Calculated properties

DD-r²SCAN run on monoclinic Ga₂O₃, defect pair of an O vacancy defect and N incorporated on the O sublattice, on the O site with 4 Ga neighbours at a mean 2.01 Å and the O site with 3 Ga neighbours at a mean 1.87 Å, net spin 0 μB at charge +3 and 1 μB at charge +2 (remark: the pair isn't bound at some charges) finished: ΔQ (+3/+2) = 4.34 amu^½ Å, largest shift in atomic position between the relaxed +3 and +2 charge states = 0.58 Å
hybrid DFT (HSE06) run on gallium phosphide GaP, Ir incorporated on the Ga sublattice, net spin 0 μB at charge 0 and 1 μB at charge -1, in a metastable form at charge -1 (remark: the spin is unsure) finished: ΔQ (0/-1) = 1.81 amu^½ Å, largest shift in atomic position between the relaxed 0 and -1 charge states = 0.09 Å
DFT (r2SCAN) run on Si, defect pair of a Mn interstitial defect and a substitutional Ga dopant, net spin 5 μB at charge +1 and 4 μB at charge 0 finished: ΔQ (+1/0) = 1.02 amu^½ Å, largest shift in atomic position between the relaxed +1 and 0 charge states = 0.07 Å
HISS run on α-quartz SiO₂ (P3₂21, #154), defect pair of an O vacancy defect and Mg incorporated on the Si sublattice, net spin 0 μB at charge +2 and 1 μB at charge +1, in a metastable form at charge +1 (remark: it has rearranged away from the named sites; an unsure charge correction) finished: ΔQ (+2/+1) = 10.18 amu^½ Å, largest shift in atomic position between the relaxed +2 and +1 charge states = 1.09 Å
HISS run on 4H-SiC, defect pair of a Si vacancy defect and Ge incorporated on the Si sublattice, on the quasi-cubic site of Si and the quasi-cubic site of Si, net spin 2 μB at charge -2 and 1 μB at charge -3 (remark: the spin is unsure; the pair isn't bound at some charges) finished: ΔQ (-2/-3) = 0.78 amu^½ Å, largest shift in atomic position between the relaxed -2 and -3 charge states = 0.08 Å
HISS run on anatase TiO2 (I41/amd), N on O's site, net spin 2 μB at charge +3 and 1 μB at charge +2, in a metastable form at charge +2 (remark: one charge is never the lowest (negative U)) finished: ΔQ (+3/+2) = 2.67 amu^½ Å, largest shift in atomic position between the relaxed +3 and +2 charge states = 0.34 Å
DFT (r2SCAN) run on zinc-blende ZnS, S vacancy defect, net spin 0 μB at charge +2 and 1 μB at charge +1 (remark: one charge is never the lowest (negative U)) finished: ΔQ (+2/+1) = 7.22 amu^½ Å, largest shift in atomic position between the relaxed +2 and +1 charge states = 0.45 Å
HISS run on aluminum nitride AlN, Os incorporated on the Al sublattice, net spin 1 μB at charge 0 and 2 μB at charge -1 finished: ΔQ (0/-1) = 1.25 amu^½ Å, largest shift in atomic position between the relaxed 0 and -1 charge states = 0.12 Å